First-principles data

HSE06 on r²SCAN geometries gives an O atom (bonded to 1 In and 3 Zn; 3.25 Å from the defect) at interstitial H (charge +1; as a hydroxyl; nearest metals Ga at 2.4 Å, Zn at 2.5 Å, Zn at 2.7 Å, Zn at 2.8 Å and Ga at 2.9 Å) in a-InGaZnO4 (remark: such values missed their lab check; a learned potential made the glass; includes a lasting rearrangement of the glass) a ¹⁷O QCC (C_Q) of 1.77 MHz.